First-principles data

crystal; symmetry; theory; N(EF) [per eV per atom]
Zr5InGa2; I4/mcm; r2SCAN; 0.66
Hf4Co2Zn5 intermetallic; P2/m; r2SCAN; 0.56
YScSe2; R3m; r2SCAN; 0.24
Sn6As2Se3S; C2/m; r2SCAN+rVV10; 0.39
ZnMnInS4; Imma; r2SCAN; 0.16
ZrTiIr intermetallic; Pnma; r2SCAN; 0.75
Au2CuGe (gold copper germanide); P4/mmm; r2SCAN; 0.28
V2Ni6Rh intermetallic; C2/m; r2SCAN; 1.00